First-principles data

| crystal | space group | case | functional | result |
|---|---|---|---|---|
| monoclinic Fe3CoP4 (iron cobalt phosphide) | Pm, No. 6 | Ni on the Co site, 1 out of 4 | PBEsol | substitutional energy 0.3 eV |
| monoclinic Ta10W intermetallic | C2/m, No. 12 | (001) facet, slab thickness = 12.3 Å | HSE06 | density of electronic states g(E) within roughly 0.2 eV on either side of the Fermi level 0.916 states/eV per atom |
| AuPO4 | C2/c | Pt substituting for Au, 1 in 6 | HISS | computed largest Eg near the Fermi energy 2.930 eV; computed occupied-unoccupied gap 2.930 eV; total spin moment per cell 1 Bohr magnetons; maximum site-projected spin moment 0.603 Bohr magnetons |
| orthorhombic Au8Ag3Al2 intermetallic | Cmmm, No. 65 | - | PBEsol | enthalpy of formation -0.1 eV atom⁻¹ |
| VGe2 | I4/mmm | (100) surface, 4.9 Å film | PBEsol | computed Eg 0.0 eV |
| orthorhombic Y3AlN (yttrium aluminum nitride) | Cmcm, No. 63 | neutral Y vacancy (15-fold site), supercell of 30 atoms | r2SCAN | density of electronic states g(E) within roughly 0.4 eV on either side of the Fermi level 0.627 states/eV per atom |
| Tl2ZrBr6 (thallium zirconium bromide) | - | (001) thin film, thickness ≈ 12 Å, indices referred to the ordered cell, Cl substituted for the outermost Br | r2SCAN | IP 6.9 eV |
| monoclinic Ta3Nb2VC6 (tantalum niobium vanadium carbide) | C2/m, No. 12 | (010) facet, slab thickness = 14.0 Å | r2SCAN | average nearest-neighbor distance 2.137 Å; geometric slab thickness excluding atomic radii 12.49 Å; shortest interatomic distance 2.014 Å |